Calculated properties

- film of Cu(111) on Nd2O2S(0001): r2SCAN+rVV10 with HSE06 band edges (remark: this method failed a lab check: a barrier's change between two metals on one substrate; 4f levels left out) n-type Schottky barrier height 1.55 eV, p-type Schottky barrier height 2.34 eV
- LaPt2(100)/Cu(100) stack: r2SCAN+rVV10 work of separation 2.86 J/m2, minimum interfacial distance 2.52 angstrom, contact potential -0.594 eV